DFT results

We ran MACE-MPA-0 (machine-learned potential) on tetragonal lanthanum nickel silicide (LaNiSi) in I4₁md ((001) biaxial strain, ε = -3%) and found that its volume is 20.0 Å³/atom.